First-principles data

Task: estimate the r²SCAN on r²SCAN+rVV10 geometries result for boron substituting for aluminum at the 180-degree domain wall on (10-10) in wurtzite AlN (zigzag IDB* wall, defect charge q = 0, A_wall = 93 Å² per defect, flat-wall switching path) (remark: not checked against measurements).
Answer: migration barrier for the domain-wall step through the defect, easier direction 2.842 eV, E_a for the wall step through the defect, harder direction 2.916 eV, ΔE_barrier for the DW to pass the defect, overall, easier direction 3.274 eV, largest overall uphill energy for the domain wall to get past the defect, harder of the two directions 3.274 eV and total barrier to moving the same area of domain wall with no defect present 3.110 eV

Q: What does optB88-vdW//rev-vdW-DF2 give for the reaction Ti(N(CH3)2)3(Cp)* + H* → Ti(N(CH3)2)3* + CpH* on Al-terminated γ-TiAl(110) (remark: the same calculation in rev-vdW-DF2 missed its lab check; the program warned about an electronic state; only an estimate, as no saddle converged)?
A: The barrier height from the separately adsorbed reactants is 1.95 eV.

Task: estimate the rev-vdW-DF2//r²SCAN+rVV10 result for the etch step (*Ge)SiCl3 → *GeCl + SiCl2(g) (SiCl2 leaving; once the site has reacted with 2 Cl2; Ge in place of two of the site's Si neighbours) on mono-Cl-terminated Si(100)-(2×1) (one Cl bonded to each dimer atom) (surface unit cell of 1.18 nm²) (remark: not checked against measurements; includes the strain of a crowded layer).
Answer: reaction energy to the adsorbed products, before desorption 0.76 eV

Task: estimate the HSE06 on r²SCAN geometries result for an In atom (neighbours O at 2.13, 2.14, 2.15, 2.21, 2.23 and 2.40 Å; nearest metal Zn at 3.01 Å; 3.5 Å from the defect) at an O vacancy (charge +1; the missing O was bonded to 3 In; nearest metals In at 1.9 Å, In at 2.1 Å, In at 2.7 Å, Zn at 3.0 Å and Zn at 3.3 Å) in non-crystalline In-Zn oxide of metal composition In:Zn = 1:1 (remark: a learned potential made the glass; this form is never the stable one in HSE06).
Answer: N_s↑ − N_s↓ in the atom's PAW sphere -0.001 electrons, p-orbital spin population in the atom's PAW sphere -0.001 electrons and d component of the site-projected spin magnetisation (PAW sphere) 0.000 electrons

Task: estimate the ωB97M-V//ωB97X-D3(BJ) result for the gas-phase dissociation InH2(NHMe) → InH2 + NHMe (remark: not checked against measurements).
Answer: bond dissociation energy (BDE) at 0 K 2.96 eV

Task: estimate the harmonic transition-state theory on RPBE//rev-vdW-DF2 result for *AlH(CH3)2F + *TiF3 → *Ti(CH3)F3 + *AlH(CH3)F on Al-terminated Al3Ti(110).
Answer: 200 °C forward rate constant per site at unit coverages, log10(k/s⁻¹) 3.5, 300 °C forward rate constant per site at unit coverages, log10(k/s⁻¹) 4.9, 400 °C forward rate constant per site at unit coverages, log10(k/s⁻¹) 5.8 and common logarithm of the rate constant of the back reaction in s⁻¹ per site, at 300 °C and unit coverages 3.2

Q: What does transition-state theory on rev-vdW-DF2//r²SCAN+rVV10 give for the reaction Mo(cht)(CO)3 → C10H7MoO3* + H* (by C-H scission; Mo(cht)(CO)3 = tricarbonyl(cycloheptatriene)molybdenum) on bare TiSi2(001) in the C54 phase (10 Pa gas pressure, 1.57 nm² cell) (remark: this method missed its lab check on sticking probabilities; a lower path may exist; a lower, reacted state exists; assumes that the H is carried off; includes a rearrangement of the surface; other bonds change too; the adsorbed molecule has a nearly broken bond; the slab has a lower form)?
A: The lg(r_net / s⁻¹) per site, competing pathways excluded, T = 150 °C is -0.4, the lg(r_net / s⁻¹) per site, competing pathways excluded, T = 250 °C is 1.7, the lg(r_net / s⁻¹) per site, competing pathways excluded, T = 350 °C is 3.1 and the lg(r_net / s⁻¹) per site, competing pathways excluded, T = 450 °C is 3.8.

Task: estimate the rev-vdW-DF2 result for substitutional defect Bi_Ga in an unsupported GaS sheet one monolayer thick (remark: its spin or shape changed in this method; such values missed their lab check).
Answer: acceptor ionization energy (0/1-) 2.39 eV, (0/1-) acceptor level below the conduction band 0.04 eV, defect level ε(0/-1) with respect to the vacuum level -4.05 eV, (1-/2-) double acceptor level above the valence band 3.05 eV, (1-/2-) double acceptor level below the conduction band -0.62 eV and defect level ε(-1/-2) with respect to the vacuum level -3.40 eV

Task: estimate the PW6B95-D3(BJ)//ωB97X-D3(BJ) result for the gas-phase abstraction ZnCl2 + H → ZnCl + HCl (remark: the same calculation in ωB97M-V missed its lab check on activation energies).
Answer: ΔH‡ (298 K, doublet path, vs. separated reactants) 18.8 kJ mol⁻¹

Q: What does r²SCAN+rVV10//rev-vdW-DF2 give for the dissociation step MoO(NH)(OH)Cl(ad) → MoO(OH)Cl(ad) + NH(ad) on β-Mo2N(001) with mixed Mo/N termination (remark: the same calculation in rev-vdW-DF2 missed its lab check)?
A: The energy barrier for the surface reaction from the adsorbed initial state is 1.49 eV.

Task: estimate the RPBE//rev-vdW-DF2 result for cyclo[CCHCHCHCH] adsorbed on N-terminated ε-TaN(10-11) (remark: the same calculation in rev-vdW-DF2 missed its lab check).
Answer: formation energy referenced to gas-phase CH4 and H2 5.55 eV

Q: What does ωB97X-D3(BJ) give for gaseous RhOCl2⁺ (triplet, cation of: dichlorooxorhodium) (remark: a ground state's spin is unsure)?
A: The harmonic vibrational wavenumber (mode 1 of 6, in increasing order) is 74 cm^-1, the harmonic vibrational wavenumber (mode 2 of 6, in increasing order) is 108 cm^-1, the harmonic vibrational wavenumber (mode 3 of 6, in increasing order) is 230 cm^-1, the harmonic vibrational wavenumber (mode 4 of 6, in increasing order) is 450 cm^-1, the harmonic vibrational wavenumber (mode 5 of 6, in increasing order) is 512 cm^-1 and the harmonic vibrational wavenumber (mode 6 of 6, in increasing order) is 1026 cm^-1.

Task: estimate the r²SCAN+rVV10 result for a free-standing (111) slab of polar orthorhombic (Pca21) ZrO2 with 5 cation layers (polar c axis, 1 O replaced with F (2 F per O) on each face of a 46 Å² surface cell) (remark: not checked against measurements; it may have no barrier to the lower form; only metastable).
Answer: interplanar spacing of cation planes 1 and 2, indexed from the surface the polarization points toward 2.933 Å, interplanar spacing of cation planes 2 and 3, indexed from the surface the polarization points toward 2.997 Å, interplanar spacing of cation planes 3 and 4, indexed from the surface the polarization points toward 2.999 Å and interplanar spacing of cation planes 4 and 5, indexed from the surface the polarization points toward 3.008 Å

Q: What does scalar-relativistic LDA give for an isolated neutral Mo–In atom pair (head-on approach along the lowest potential curve found, at the stated c.m. energy) (remark: not checked against measurements)?
A: The r_min(E = 1 eV) is 2.072 Å, the r_min(E = 3 eV) is 1.951 Å, the r_min(E = 10 eV) is 1.729 Å, the r_min(E = 30 eV) is 1.487 Å, the r_min(E = 100 eV) is 1.193 Å and the r_min(E = 300 eV) is 0.935 Å.

Q: What does B2GP-PLYP-D3(BJ)//ωB97X-D3(BJ) give for gaseous InClI2 (name: chlorodiiodoindium) (remark: not checked against measurements; probably a little low, as the bonds to iodine come out too short)?
A: The vertical electron affinity (VEA) is 1.20 eV and the vertical photodetachment energy of the anion is 3.15 eV.

Q: What does r²SCAN give for a Zn atom (neighbours O at 1.90, 1.98 and 1.98 Å; H at 1.76 Å; nearest metal Zn at 2.99 Å; 1.76 Å from the defect) at an O vacancy holding one H (charge -1; as H on metal; the missing O was bonded to 2 In and 2 Zn; nearest metals Zn at 1.9 Å, In at 1.9 Å, Zn at 2.3 Å, In at 2.6 Å and Zn at 3.7 Å) in non-crystalline In–Ga–Zn oxide with [In]:[Ga]:[Zn] = 2:1:3 (remark: such values missed their lab check; a learned potential made the glass; it may ionize in a larger cell; metals trap two of the electrons, and in HSE06 such forms are almost never as stable as charge +1)?
A: The C_Q(⁶⁷Zn) is 24.1 MHz and the η_Q is 0.81.

Task: estimate the scalar-relativistic MP2 result for an isolated neutral Ca–Ta atom pair (head-on approach along the lowest potential curve found, at the stated c.m. energy) (remark: not checked against measurements; lacks spin-orbit coupling, which matters here; less sure, as one determinant describes the pair poorly).
Answer: r_min(E = 1 eV) 2.246 Å

Task: estimate the r²SCAN result for a Ga atom (bonded to 4 O; to 5 O without the defect; 3.12 Å from the defect) at interstitial H (charge -1; as a hydroxyl; nearest metals Ga at 2.5 Å, In at 2.6 Å, Ga at 2.7 Å, Ga at 3.0 Å and Ga at 3.1 Å) in non-crystalline In-Ga oxide of metal composition In:Ga = 1:5 (remark: such values missed their lab check; a learned potential made the glass; metals trap two of the electrons, and in HSE06 such forms are almost never as stable as charge +1; the sign means little, as η is near 1).
Answer: ⁷¹Ga quadrupolar coupling constant C_Q -25.0 MHz and η_Q 0.98

Q: What does r²SCAN-D4//PBE0-D3(BJ) give for the gas-phase reaction Zr(MeCp)2Me(OMe) + HF → Zr(MeCp)2F(OMe) + CH4 (remark: not checked against measurements)?
A: The reaction enthalpy at 298 K is -219.4 kJ mol⁻¹.

Q: What does r²SCAN+rVV10 give for bis(2,4-dimethylpentadienyl)ruthenium adsorbed on OH/NH-covered β-Si3N4(0001), with 6.0 OH nm⁻² and 6.0 NH nm⁻² (1.50 nm² surface unit cell) (remark: the slab has a lower form)?
A: The change in the cell's dipole moment on adsorption (positive if its positive end points outward) is 0.90 e Å, the zero-point energy correction to the adsorption energy is 0.04 eV and the entropy change on adsorption (harmonic approximation, 250 °C, 1 bar) is -188 J/(mol K).

Q: What does r²SCAN give for an In atom (bonded to 6 O; 3.75 Å from the defect) at interstitial H (charge -1; as H on metal; nearest metals Zn at 1.7 Å, In at 1.9 Å, Zn at 3.0 Å, Ga at 3.3 Å and Ga at 3.5 Å) in low-density amorphous InGaZnO4 (5.53 g/cm³) (remark: not checked against measurements; a learned potential made the glass; usually not the lowest form at this charge; without the cell's charged background, about 0.2 eV higher per unit of positive charge; with the core hole its sign may differ)?
A: The ΔE_B(In 1s, initial state) with respect to the pristine-film In average is -0.44 eV and the initial-state indium 1s core-electron binding energy minus that of the same atom without the defect is -0.23 eV.

Task: estimate the r²SCAN+rVV10 result for orthorhombic Pca2_1 HfO2 with Y and Sc on 6.25% and 6.25% of the cation sites and compensating V_O on 3.12% of the O sites (unstressed, one Hf28Y2Sc2O62 SQS, +P to −P along the lowest unconstrained path located, 32 f.u. switched) (remark: not checked against measurements).
Answer: activation barrier for ferroelectric switching 35.3 meV per formula unit

Task: estimate the transition-state theory on r²SCAN+rVV10 result for the reaction OH* + aniline → NHPh* + H2O on amorphous MoO3 with an OH density of 4.1 nm⁻², as a model of native Mo oxide (10 Pa gas pressure, 1.46 nm² cell) (remark: this method missed its lab check on sticking probabilities; an upper limit; one patch of a glass that a learned potential made; with estimated vibrations).
Answer: log10 of the probability of reaction per gas-surface collision at 250 °C -8.4

Task: estimate the r²SCAN-D4//ωB97X-D3(BJ) result for gaseous HfF4(NH3) (name: amminetetrafluorohafnium) (remark: not checked against measurements; the ion is at best metastable; a dipole-bound anion wouldn't show in this basis).
Answer: AEA (anion consists of loosely bound fragments) -0.31 eV

Task: estimate the r²SCAN+rVV10 result for Al/V co-substituted Pca2₁ ZrO2 (Al on 9.38% of cation sites, V on 9.38% of cation sites) (stress-free, one Zr26Al3V3O64 SQS, monodomain, 1 = long axis, 3 = polarization direction with fluorite as the nonpolar reference) (remark: the polar phase is strongly distorted).
Answer: unrelaxed-ion elastic constant C33 437 GPa

Q: What does PBEsol ΔSCF on r²SCAN+rVV10 geometries give for an N atom (in C6H17HfN2Se; bonded to 2 C and Hf; one of 2 alike) of the adsorbed product of the step O-Hf(NEtMe)3* + H2Se → O-Hf(NEtMe)2(SeH)* + HNEtMe (earlier: Hf(NEtMe)4 binds at O-H and loses NEtMe as HNEtMe) on (101) surface of α-cristobalite SiO2 with a single-silanol density of 4.9 nm⁻² (at a coverage of 0.61/nm²) (remark: not checked against measurements; the product may have lower forms)?
A: The N 1s core-electron binding energy (CEBE) relative to that of N with 2 C and one Hf as bonded neighbors in the free TEMAH molecule is 0.01 eV.

Task: estimate the HSE06 result for N on O's site next to interstitial H in beta-Ga2O3 [C2/m] (charge +1, spin 1/2, on the O site with 3 Ga at a mean 1.87 Å, about C1 symmetry, nucleus: O with 3 Ga at 1.84 to 1.96 Å, 2.68 Å from the atom with the most spin) (remark: this charge is never the stable one).
Answer: ¹⁷O A_iso -20.6 MHz, anisotropic part b of the ¹⁷O hyperfine interaction (A∥ = a_iso + 2b) -9.08 MHz, ¹⁷O C_Q 5.69 MHz, quadrupolar asymmetry parameter η_Q 0.09, Voronoi spin population of the atom 0.051 electrons and N_s↑ − N_s↓ in the atom's PAW sphere 0.003 electrons

Task: estimate the ωB97X-D3(BJ) result for gaseous RhH(OAc)2⁺ (doublet, cation of: bis(acetato)hydridorhodium).
Answer: rhodium–hydrogen distance (centre to ligand) 1.500 Å, center-to-ligand d_min(Rh–O) 1.986 Å, longest center-to-ligand Rh–O distance 1.992 Å, smallest H–Rh–O valence angle 82 deg, largest ∠H–Rh–O 101 deg and smallest oxygen–rhodium–oxygen angle 65 deg

Q: What does harmonic transition-state theory on r²SCAN+rVV10//rev-vdW-DF2 give for the reaction SiI* + H* → HI* + Si* on Si-terminated tetragonal MoSi2(112) precovered with 7.3 Si per nm² (1.24 nm² surface supercell) (remark: the same calculation in rev-vdW-DF2 missed its lab check on clean surfaces' barriers; the surface itself rearranges; the layer rearranges into a lower form than its reference; an adsorbed state may be short-lived; the search may have missed a lower arrangement of the layer; only an estimate, as no saddle converged)?
A: The 200 °C forward rate constant per site at unit coverages, log10(k/s⁻¹) is -13.4, the 300 °C forward rate constant per site at unit coverages, log10(k/s⁻¹) is -9.0 and the 400 °C forward rate constant per site at unit coverages, log10(k/s⁻¹) is -5.9.

Task: estimate the r²SCAN-D4//ωB97X-D3(BJ) result for the gas-phase dissociative electron attachment e⁻ + GeMe2(OMe)2 → GeMe2(OMe) + OCH3⁻ (remark: not checked against measurements).
Answer: 0 K thermochemical limit for the reaction 2.37 eV

Task: estimate the rev-vdW-DF2 result for the band of the rock of NH2 bonded to Ga (mixed with the wag of NH2 bonded to Ga; 6 modes per cell) on NH2/H-terminated GaN(10-10) (one NH2 on each surface Ga, one H on each surface N) (1.0 nm² supercell).
Answer: intensity-weighted mean harmonic frequency 843 cm^-1

Q: What does r²SCAN give for C on Si's site next to interstitial C in 4H-SiC [P63mc] (4H polytype, charge +1, Cs symmetry, local vibrational mode: the 3rd highest of 7)?
A: The kinetic energy distribution (KED) fraction for one of the two C atoms in the defect is 0.55, the fraction of the mode's kinetic energy on one C atom 1.52 Å from the defect C (larger fraction of 2 such atoms) is 0.22, the kinetic energy distribution (KED) fraction of the mode for C at 1.52 Å from the defect C (lower-share atom of 2) is 0.21 and the vibration angle from the c-axis for one of the two defect C atoms is 89 deg.